Calculations on monoclinic (P21/c) ZrO2 with Tb on 18.8% of the cation sites and compensating vacancies on 4.69% of the O sites (stress-free, one quasi-random Zr26Tb6O61 cell) with HSE06 on r²SCAN+rVV10 geometries (remark: not checked against measurements; the polar phase is strongly distorted; a more distorted form of the stress-free polar phase is lower; 4f levels left out) yield a shift of the highest occupied level from its position in the polar Pca2_1 phase, using anion alignment of -0.09 eV and a CBM relative to the polar Pca21 phase's CBM, anion-aligned of 0.07 eV.